Formula  System  Method  Remark  Initial-state O 1s binding-energy shift (relative to its element's mean in the defect-free film) [eV]  Initial-state O 1s binding-energy shift (relative to the same atom without the defect) [eV]
InGaZnO4 (amorphous, low density, 5.24 g/cm³)  O atom (bonded to 2 In and 1 Ga; 3.91 Å from the defect) at interstitial H (charge -1; as H on metal; nearest metals In at 1.9 Å, In at 2.1 Å, Ga at 3.1 Å, Ga at 3.1 Å and Zn at 3.4 Å)  r²SCAN  not checked against measurements; a learned potential made the glass; usually not the lowest form at this charge; without the cell's charged background, about 0.2 eV higher per unit of positive charge; with the core hole its sign may differ  -0.30  -0.12
amorphous In-Ga-Zn oxide (In:Ga:Zn = 5:1:3)  O atom (bonded to 3 In; 2.89 Å from the defect) at an O vacancy (charge 0; the missing O was bonded to 1 Ga and 2 Zn; nearest metals Ga at 1.6 Å, Zn at 1.7 Å, Zn at 1.8 Å, In at 3.0 Å and Ga at 3.4 Å)  r²SCAN  not checked against measurements; a learned potential made the glass; with the core hole its sign may differ  -0.12  0.04
amorphous mixed oxide of indium, gallium and zinc in the atomic proportions 4:1:1  O atom (bonded to 3 In and 1 Ga; 3.75 Å from the defect) at an O vacancy holding one H (charge -1; as H on metal; the missing O was bonded to 2 In, 1 Ga and 1 Zn; nearest metals Zn at 1.8 Å, In at 1.8 Å, Zn at 2.5 Å, In at 2.7 Å and In at 3.5 Å)  r²SCAN  not checked against measurements; a learned potential made the glass; it may ionize in a larger cell; metals trap two of the electrons, and in HSE06 such forms are almost never as stable as charge +1; without the cell's charged background, about 0.2 eV higher per unit of positive charge; with the core hole its sign may differ  0.05  0.09
a-InZnO (In:Zn = 1:3)  O atom (bonded to 4 Zn; 2.87 Å from the defect) at an O vacancy holding two H (charge 0; as two H on metals; the missing O was bonded to 1 In and 3 Zn; nearest metals Zn at 1.9 Å, Zn at 2.1 Å, Zn at 2.2 Å, In at 2.3 Å and Zn at 3.0 Å)  r²SCAN  not checked against measurements; a learned potential made the glass; with the core hole its sign may differ  -0.02  0.04
amorphous mixed oxide of indium, gallium and zinc in the atomic proportions 1:1:2  O atom (bonded to 1 In and 3 Zn; 3.68 Å from the defect) at interstitial H (charge -1; as a hydroxyl; nearest metals Zn at 2.3 Å, In at 2.5 Å, In at 2.8 Å, Zn at 2.8 Å and Ga at 3.1 Å)  r²SCAN  not checked against measurements; a learned potential made the glass; it may ionize in a larger cell; metals trap two of the electrons, and in HSE06 such forms are almost never as stable as charge +1; includes a lasting rearrangement of the glass; without the cell's charged background, about 0.2 eV higher per unit of positive charge; with the core hole its sign may differ  0.35  0.16
amorphous In-Ga-Zn oxide (In:Ga:Zn = 2:1:1)  O atom (bonded to 2 In and 1 Ga; 2.99 Å from the defect) at an O vacancy (charge +2; the missing O was bonded to 1 In, 1 Ga and 2 Zn; nearest metals Zn at 1.9 Å, In at 2.4 Å, Zn at 2.8 Å, Ga at 2.8 Å and Ga at 3.6 Å)  r²SCAN  not checked against measurements; a learned potential made the glass; includes a lasting rearrangement of the glass; without the cell's charged background, about 0.2 eV higher per unit of positive charge; with the core hole its sign may differ  0.42  0.20
a-InZnO (In:Zn = 1:5)  O atom (bonded to 2 In and 2 Zn; 3.89 Å from the defect) at interstitial H (charge -1; as H on metal; nearest metals Zn at 1.6 Å, Zn at 1.7 Å, Zn at 2.7 Å, Zn at 2.8 Å and In at 2.8 Å)  r²SCAN  not checked against measurements; a learned potential made the glass; usually not the lowest form at this charge; without the cell's charged background, about 0.2 eV higher per unit of positive charge; with the core hole its sign may differ  0.24  -0.07
amorphous In-Ga oxide (In:Ga = 3:1)  O atom (bonded to 3 In and 1 Ga; 2.89 Å from the defect) at an O vacancy holding one H (charge -1; as H on metal; the missing O was bonded to 3 In and 1 Ga; nearest metals In at 2.0 Å, Ga at 2.1 Å, In at 2.5 Å, In at 3.3 Å and In at 3.6 Å)  r²SCAN  not checked against measurements; a learned potential made the glass; it may ionize in a larger cell; metals trap two of the electrons, and in HSE06 such forms are almost never as stable as charge +1; includes a lasting rearrangement of the glass; without the cell's charged background, about 0.2 eV higher per unit of positive charge; with the core hole its sign may differ  0.14  -0.49
amorphous In-Ga-Zn oxide (In:Ga:Zn = 1:3:2)  O atom (bonded to 1 In, 1 Ga and 1 Zn; 3.52 Å from the defect) at interstitial H (charge -1; as a hydroxyl; nearest metals Ga at 2.4 Å, Ga at 2.5 Å, Zn at 2.6 Å, Zn at 2.7 Å and In at 2.8 Å)  r²SCAN  not checked against measurements; a learned potential made the glass; metals trap two of the electrons, and in HSE06 such forms are almost never as stable as charge +1; without the cell's charged background, about 0.2 eV higher per unit of positive charge; with the core hole its sign may differ  -0.61  -0.63
amorphous mixed oxide of indium, gallium and zinc in the atomic proportions 10:1:1  O atom (bonded to 4 In; 2.54 Å from the defect) at an O vacancy (charge +2; the missing O was bonded to 3 In and 1 Zn; nearest metals Zn at 2.1 Å, In at 2.2 Å, In at 2.3 Å, In at 2.3 Å and Ga at 3.4 Å)  r²SCAN  not checked against measurements; a learned potential made the glass; without the cell's charged background, about 0.2 eV higher per unit of positive charge; with the core hole its sign may differ  -0.14  0.10
amorphous mixed oxide of indium, gallium and zinc in the atomic proportions 2:2:1  O atom (bonded to 1 In, 1 Ga and 1 Zn; 3.25 Å from the defect) at interstitial H (charge -1; as a hydroxyl; nearest metals In at 2.6 Å, In at 2.6 Å, In at 2.7 Å, Ga at 2.8 Å and In at 2.8 Å)  r²SCAN  not checked against measurements; a learned potential made the glass; it may ionize in a larger cell; metals trap two of the electrons, and in HSE06 such forms are almost never as stable as charge +1; without the cell's charged background, about 0.2 eV higher per unit of positive charge; with the core hole its sign may differ  0.35  0.11
amorphous In-Ga-Zn oxide (In:Ga:Zn = 1:3:6)  O atom (neighbours Ga at 1.87 Å (which has 4 O), Ga at 1.88 Å (4 O), Zn at 2.07 Å (4 O); 3.44 Å from the defect) at interstitial H (charge -1; as H on metal; nearest metals Zn at 1.6 Å, Ga at 2.4 Å, Zn at 2.8 Å, Zn at 2.9 Å and Zn at 3.0 Å)  r²SCAN  not checked against measurements; a learned potential made the glass; usually not the lowest form at this charge; without the cell's charged background, about 0.2 eV higher per unit of positive charge; with the core hole its sign may differ  0.30  -0.19